DFT results

crystal  functional  remark  log10 of the forward rate coefficient in s⁻¹ per surface site at 200 °C, for unit coverages of the reactants  log10 of the forward rate coefficient in s⁻¹ per surface site at 300 °C, for unit coverages of the reactants  log10 of the forward rate coefficient in s⁻¹ per surface site at 400 °C, for unit coverages of the reactants  log10 of the reverse rate coefficient in s⁻¹ per surface site at 300 °C, for unit coverages of the reacting species
the reaction cyclo[C(C(CH)(CH2))CCHC(CH3)CHCH]* + O* → cyclo[C(C(CH)(CH2))CCHC(CH2)CHCH]* + OH* on Ru(10-15)  harmonic transition-state theory on r2SCAN+rVV10//rev-vdW-DF2  the same calculation in rev-vdW-DF2 missed its lab check on barriers  -4.0  -1.0  1.1  -2.0